| Compound | Symmetry | System | Functional | Remark | Nuclear quadrupole coupling constant C_Q of ⁴⁷Ti [MHz] |
|---|---|---|---|---|---|
| 4H-silicon carbide | - | arsenic–titanium complex (As_Si–Ti_Si), 4H polytype, charge 0, spin 1/2, on the hexagonal site of Si and the quasi-cubic site of Si, about Cs symmetry, nucleus: Ti with 4 C at 2.01 to 2.13 Å, part of the defect and with the most spin | DD-PBE0 on HSE06 geometries | not checked against measurements | -28.8 |
| beta-Ga2O3 | C2/m | Be on Ga's site next to Ti on Ga's site, charge +1, spin 1/2, on the Ga site with 4 O at a mean 1.84 Å and the Ga site with 6 O at a mean 2.00 Å, about Cs symmetry, nucleus: Ti with 6 O at 1.87 to 2.10 Å, part of the defect, 3.51 Å from the atom with the most spin | r2SCAN on HSE06 geometries | not checked against measurements | 21.0 |
| rutile (titanium dioxide) | - | aluminum–fluorine complex (Al_Ti–F_O), charge -1, spin 1/2, about C1 symmetry, nucleus: Ti with 6 O at 1.98 to 2.04 Å, with the most spin | r2SCAN on HSE06 geometries | not checked against measurements | 15.9 |
| HfSiO4 | I41/amd | Si on Hf's site next to Ti on Hf's site, charge -1, spin 1/2, about Cs symmetry, nucleus: Ti with 7 O at 1.97 to 2.21 Å, part of the defect and with the most spin | PBEsol on HSE06 geometries | not checked against measurements | 41.1 |